DFT results

compound	symmetry	system	theory	defect formation enthalpy ΔH$_f$ [eV]
Pt$_8$LaBaB$_2$	P6/mmm	neutral B-on-Pt antisite (6-fold site), 36-atom cell, from the pure elements	SevenNet-0 (machine-learned potential)	1.20
Ti$_5$Ge$_3$	Fmmm	neutral vacant Ge site (10-fold site), 32-atom cell, Ti-rich	MACE-MPA-0 (machine-learned potential)	2.57